DFT results

corundum (Al2O3), copper interstitial, charge +3, spin 1, about S6 symmetry, nucleus: Al with 6 O at 1.81 to 2.12 Å, 3.73 Å from the atom with the most spin, mean of 6 alike
functional: DD-PBE0 on HSE06 geometries
²⁷Al nuclear quadrupole coupling constant (NQCC): 4.13 MHz
Voronoi spin population of the atom: 0.002 electrons

gas-phase reaction Ru(CO)4(SMe2) → Ru(CO)4 + Me2S
functional: a collision-limit estimate on PBE0-D3(BJ)
remark: not checked against measurements
log10(k∞,max/s⁻¹) at 200 °C: 6.1
log10(k∞,max/s⁻¹) at 300 °C: 8.4
log10(k∞,max/s⁻¹) at 400 °C: 9.9

bare Ru(0001), surface Ru atom (bonded to 9 Ru, and to C of the adsorbate; level with the adsorbate-free surface's top heavy atom; one of 3 alike) beside reacted AlHMe2 (split into CH4Al (on Ru) and CH3 (on Ru)), coverage 0.99 per nm²
functional: r²SCAN ΔSCF on r²SCAN+rVV10 geometries
remark: its lab check passed, but had no case like this; other products may be lower
ruthenium 3d5/2 electron binding energy below the Fermi level after calibration against a single experimental peak: 279.78 eV
ΔE_B(Ru 3d5/2) relative to the substrate line: -0.22 eV
initial-state term of ΔE_B(Ru 3d5/2) relative to the substrate line: -0.15 eV
core-hole screening contribution to the Ru 3d5/2 BE shift relative to the substrate signal: -0.07 eV

ZnO, layered hexagonal structure, planar layers (constrained), at the equilibrium lattice parameters
functional: DFT (PBEsol)
lattice parameter a: 3.410 Å
c lattice parameter: 4.487 Å

wurtzite AlN containing 16.7 at.% boron relative to total cations, (0001)-oriented film at -2% epitaxial strain, biaxial, one Al40B8N48 special quasirandom structure, uniform switching through the hexagonal layered (h-BN-type) phase
functional: r²SCAN+rVV10
remark: not checked against measurements
polarisation switching barrier: 441.9 meV per formula unit
energy of the switched state relative to the initial state, with the dopant sites unchanged: 1.3 meV per formula unit

amorphous indium gallium zinc oxide with an atomic ratio of In:Ga:Zn = 3:1:2, O atom (bonded to 2 In and 2 Ga at 1.91 to 2.28 Å), defect-free, melt-quenched sample 2
functional: HSE06 on r²SCAN geometries
remark: such values missed their lab check; a learned potential made the glass
NQCC C_Q for ¹⁷O: -2.61 MHz

amorphous indium gallium zinc oxide with an atomic ratio of In:Ga:Zn = 4:2:3, O atom (bonded to 1 In, 1 Ga and 2 Zn; 2.94 Å from the defect) at an O vacancy holding one H (charge +1; as H on metal; the missing O was bonded to 1 In, 1 Ga and 1 Zn; nearest metals Ga at 1.8 Å, In at 2.1 Å, Zn at 2.4 Å, In at 3.2 Å and Zn at 3.3 Å)
functional: LAK on r²SCAN geometries
remark: such values missed their lab check; a learned potential made the glass; the sign means little, as η is near 1
NQCC C_Q for ¹⁷O: 2.36 MHz

monoclinic ZrO2 in P21/c, C on O's site next to interstitial H, charge +1, on the O site with 3 Zr at 2.05 to 2.16 Å
functional: DFT (r2SCAN)
O Bader charge (one atom, 1.9 Å from the defect center): -1.20 e
partial charge q from Bader analysis of one Zr atom 2.3 Å away from the defect center, the lower in signed value of 2 types there: 2.50 e
q_Bader(Zr) for one atom 2.3 Å from the defect center (higher of 2 distinct values at this distance): 2.57 e
O Bader charge (one atom, 2.6 Å from the defect center): -1.29 e
O Bader charge (one atom, 2.7 Å from the defect center): -1.37 e
avg. Bader charge (2 O sites, 2.8 Å from defect center): -1.36 e

cubic InP in F-43m, No. 216, germanium-for-phosphorus substitution, charge state -1, free-carrier scattering neglected, defect concentration 1 × 10²⁰ cm⁻³
functional: r²SCAN + T-matrix and Boltzmann transport
remark: this method missed its lab check on dopants that give free carriers; the defect's scattering is probably a little low
average phonon-defect scattering rate at 0.5 THz due to force-constant changes only: 0.0062 ns⁻¹
average phonon-defect scattering rate at 1 THz due to force-constant changes only: 0.16 ns⁻¹
average phonon-defect scattering rate at 1.5 THz due to force-constant changes only: 3.5 ns⁻¹
average phonon-defect scattering rate at 2 THz due to force-constant changes only: 30 ns⁻¹
average phonon-defect scattering rate at 3 THz due to force-constant changes only: 23 ns⁻¹

a single F adatom on bare Si(100), with buckled dimers (p(2×2))
functional: HSE06+D3(BJ)//r²SCAN+rVV10
remark: not checked against measurements; D3's coefficients switch near this geometry
atomic adsorption energy with respect to the isolated atom (negative means binding): -5.410 eV

HfZrO4 in Pc, vacancy of Zr next to interstitial H, polar orthorhombic phase, Hf and Zr in alternate (001) planes, charge -3, C1 symmetry, local vibrational mode: the highest of 2, mainly a stretch of O-H
functional: DFT (r2SCAN)
v = 0 → 1 transition wavenumber in this mode's one-dimensional anharmonic potential: 3552 cm^-1
anharmonic wavenumber of the first overtone: 6938 cm^-1
anharmonic fundamental wavenumber with deuterium substituted for hydrogen: 2618 cm^-1
anharmonicity-corrected H/D isotopic wavenumber ratio: 1.357
percentage change in wavenumber from harmonic to anharmonic: -4.3 %

SiHCl3/MoSi2(10-11) (hexagonal phase, Si termination)
functional: rev-vdW-DF2
remark: this method missed its lab check
adsorption energy E_ads (negative = bound): -0.41 eV
ΔE_f (vs. HCl(g), SiH4(g), H2(g)): -2.83 eV

ZnSe in F-43m, No. 216, intrinsic-type stacking fault on the (111) plane, 2% biaxial compressive strain in the plane, periodic repeat of 46 Å
functional: TASK on r²SCAN geometries
remark: not checked against measurements; a shift away from the gap comes only from the repetition
calculated bandgap narrowing: -0.004 eV
valence-band offset relative to the perfect crystal (positive when the edge is higher): 0.004 eV
conduction band offset relative to the perfect crystal (positive upward): 0.008 eV

alpha-GaN, vacancy–vacancy complex (V_Ga–V_N), overall spin moment 2 μB when the defect charge is +2, 1 μB when it is +1
functional: DFT (r2SCAN)
remark: such barriers missed their lab check, and real ones can be far lower
Marcus activation energy for electron capture by the defect in charge state +2: 1.82 eV
classical hole capture barrier at charge +1 from the configuration coordinate diagram: 0.00 eV
E_b (Marcus), hole capture, q = +1: 0.00 eV

gas-phase ion-pair formation e⁻ + Ru(allyl)Br(CO) → Ru(allyl)Br⁻ + CO⁺ + e⁻
functional: r²SCAN-D4//ωB97X-D3(BJ)
remark: not checked against measurements
0 K thermochemical threshold energy: 14.53 eV

amorphous oxide of In and Ga in the atomic ratio 3:1, O atom (bonded to 3 In and 1 Ga at 1.86 to 2.55 Å), defect-free, melt-quenched sample 3
functional: r²SCAN with semicore states
remark: such values missed their lab check; a learned potential made the glass
NQCC C_Q for ¹⁷O: -2.78 MHz